[r²SCAN+rVV10] HfTe3 [P21/m], (001) surface, ending in 2 Te over Hf: work function Φ = 5.04 eV
[r2SCAN] PaN [Fm-3m], (111) surface, ending in Pa over N: work function Φ = 3.14 eV
[r²SCAN+rVV10] Sr5As2OS(101) surface [P4/mmm], outermost layer a half layer of Sr2O, subsurface Sr: work function Φ = 2.34 eV
[r2SCAN] Pt2Si3 [P63/mmc], (10-10) surface, ending in half a plane of Si over PtSi: work function Φ = 4.93 eV